1. short-circuited Mo(110)/HfO2(001)/Mo(110) capacitor with a polar Pca2_1 film, 8 cation planes thick, bcc Mo strained to fit the film, abrupt single-domain model, polarization counted from cubic fluorite, with 1 O removed for each outermost cation at its top interface: RPBE on r2SCAN+rVV10 geometries (remark: not checked against measurements; such voltages were far off in lab checks, mostly with the wrong sign) built-in voltage (ΦBn,top − ΦBn,bottom)/q at D = 0 -0.87 V
2. wurtzite Al0.67Sc0.33N(0001) capacitor with short-circuited Pt(111) electrodes, 8 cation planes thick, ordered alloy with zigzag chains of the rarer cation, fcc Pt strained to fit the film, abrupt single-domain model, with Al in place of the metal of the electrode's first plane at its top interface: TASK on r2SCAN+rVV10 geometries (remark: not checked against measurements; an electrode reconstructed; such voltages were far off in lab checks, mostly with the wrong sign) built-in voltage (ΦBn,top − ΦBn,bottom)/q at D = 0 -0.27 V
3. shorted capacitor of polar (Pca21) Hf0.5Zr0.5O2 (001) on Ti-ended TiN(111) and under Al(111), 8 cation planes thick, ordered alloy, rock-salt TiN and fcc Al strained to fit the film, abrupt single-domain model, polarization counted from cubic fluorite: r2SCAN+rVV10 (remark: not checked against measurements; the top electrode is strained by up to 6.9%; an electrode reconstructed; such voltages were far off in lab checks, mostly with the wrong sign) built-in voltage (ΦBn,top − ΦBn,bottom)/q at D = 0 0.83 V
4. short-circuited W(110)/Hf0.5Zr0.5O2(001)/W(110) capacitor with a polar Pca2_1 film, 8 cation planes thick, ordered alloy, bcc W strained to fit the film, abrupt single-domain model, polarization counted from cubic fluorite, with 1 O added for each outermost cation at its top interface: PBEsol on r2SCAN+rVV10 geometries (remark: not checked against measurements; such voltages were far off in lab checks, mostly with the wrong sign) built-in voltage (ΦBn,top − ΦBn,bottom)/q at D = 0 -0.04 V
5. a shorted capacitor of polar (Pca21) Hf0.5Zr0.5O2 (001) between Mo(110) electrodes, 8 cation planes thick, ordered alloy, bcc Mo strained to fit the film, abrupt single-domain model, polarization counted from cubic fluorite, with V in place of all the outermost cations and 1/2 O added for each outermost cation at its top interface: PBEsol on r2SCAN+rVV10 geometries (remark: not checked against measurements; sensitive to spin; such voltages were far off in lab checks, mostly with the wrong sign) built-in voltage (ΦBn,top − ΦBn,bottom)/q at D = 0 0.64 V
6. shorted FeCAP made of (001)-oriented Pca21 Hf0.5Zr0.5O2 and (111)-oriented, titanium-terminated TiN electrodes, 8 cation planes thick, ordered alloy, rock-salt TiN strained to fit the film, abrupt single-domain model, polarization counted from cubic fluorite, with 1 O removed for each outermost cation at its top interface: PBEsol on r2SCAN+rVV10 geometries (remark: not checked against measurements; a band edge is near the Fermi level in r2SCAN+rVV10, so carriers may spill into the film; electrons in the film probably pin an interface's barrier; such voltages were far off in lab checks, mostly with the wrong sign) built-in voltage (ΦBn,top − ΦBn,bottom)/q at D = 0 0.03 V
7. a shorted capacitor of polar (Pca21) Hf0.5Zr0.5O2 (001) between Si-ended CoSi2(001) electrodes, 8 cation planes thick, ordered alloy, fluorite-type CoSi2 strained to fit the film, abrupt single-domain model, polarization counted from cubic fluorite, with 1 O added for each outermost cation at its top interface: RPBE on r2SCAN+rVV10 geometries (remark: not checked against measurements; the electrode is strained by up to 5.1%; an electrode reconstructed; such voltages were far off in lab checks, mostly with the wrong sign) built-in voltage (ΦBn,top − ΦBn,bottom)/q at D = 0 -0.18 V
8. PbZr0.5Ti0.5O3(001) thin-film capacitor (polar tetragonal P4mm phase) with Rh-terminated RhAl(001) electrodes at zero bias (short circuit), 16 cation planes thick, ending in (Zr,Ti)O2 below and PbO above, ordered alloy, CsCl-type RhAl strained to fit the film, abrupt single-domain model: PBEsol on r2SCAN+rVV10 geometries (remark: not checked against measurements; the electrode is strained by up to 5.2%; a band edge is near the Fermi level in r2SCAN+rVV10, so carriers may spill into the film; such voltages were far off in lab checks, mostly with the wrong sign) built-in voltage (ΦBn,top − ΦBn,bottom)/q at D = 0 0.61 V
9. wurtzite AlN(0001) capacitor with short-circuited Pt(111) electrodes, 8 cation planes thick, fcc Pt strained to fit the film, abrupt single-domain model, with 1 N added for each outermost cation at its top interface: LDA on r2SCAN+rVV10 geometries (remark: not checked against measurements; an electrode reconstructed; such voltages were far off in lab checks, mostly with the wrong sign) built-in voltage (ΦBn,top − ΦBn,bottom)/q at D = 0 -0.30 V
10. shorted FeCAP made of (001)-oriented Pca21 HfO2 and (111)-oriented, titanium-terminated TiN electrodes, 8 cation planes thick, rock-salt TiN strained to fit the film, abrupt single-domain model, polarization counted from cubic fluorite, with 1/2 O removed for each outermost cation at its top interface: r2SCAN+rVV10 (remark: not checked against measurements; electrons in the film probably pin an interface's barrier; such voltages were far off in lab checks, mostly with the wrong sign) built-in voltage (ΦBn,top − ΦBn,bottom)/q at D = 0 -0.36 V
11. short-circuited Ru(0001)/Hf0.5Zr0.5O2(111)/Ru(0001) capacitor with a polar Pca2_1 film, 6 cation planes thick, ordered alloy, hcp Ru strained to fit the film, abrupt single-domain model, polarization counted from cubic fluorite, with Sc in place of all the outermost cations and 1/2 O removed for each outermost cation at its top interface: RPBE on r2SCAN+rVV10 geometries (remark: not checked against measurements; such voltages were far off in lab checks, mostly with the wrong sign) built-in voltage (ΦBn,top − ΦBn,bottom)/q at D = 0 0.25 V
12. a shorted capacitor of wurtzite Al0.67Sc0.33N (0001) between Ti-ended TiN(111) electrodes, 8 cation planes thick, ordered alloy with zigzag chains of the rarer cation, rock-salt TiN strained to fit the film, abrupt single-domain model, with W in place of the metal of the electrode's first plane at its top interface: r2SCAN+rVV10 (remark: not checked against measurements; the electrode is strained by up to 5.6%; an electrode reconstructed; such voltages were far off in lab checks, mostly with the wrong sign) built-in voltage (ΦBn,top − ΦBn,bottom)/q at D = 0 -0.10 V
13. PbTiO3(001) thin-film capacitor (polar tetragonal P4mm phase) with Ni-terminated NiAl(001) electrodes at zero bias (short circuit), 16 cation planes thick, ending in TiO2 below and PbO above, CsCl-type NiAl strained to fit the film, abrupt single-domain model: RPBE on r2SCAN+rVV10 geometries (remark: not checked against measurements; carriers spilled into the film in r2SCAN+rVV10, so barriers and fields reflect a pinned band edge, not the interface; such voltages were far off in lab checks, mostly with the wrong sign) built-in voltage (ΦBn,top − ΦBn,bottom)/q at D = 0 0.51 V
14. shorted capacitor of polar (Pca21) Hf0.5Zr0.5O2 (001) on Ti-ended TiN(111) and under Ta(110), 8 cation planes thick, ordered alloy, rock-salt TiN and bcc Ta strained to fit the film, abrupt single-domain model, polarization counted from cubic fluorite: r2SCAN+rVV10 (remark: not checked against measurements; such voltages were far off in lab checks, mostly with the wrong sign) built-in voltage (ΦBn,top − ΦBn,bottom)/q at D = 0 0.68 V